First-principles data

Formula; System; Method; Closest O(ads)–Ir(surf) contact [Å]
atomic oxygen adsorbed on iridium (111) with CO preadsorbed at 3.9 per nm²; 1.03 nm² surface supercell; rev-vdW-DF2; 2.06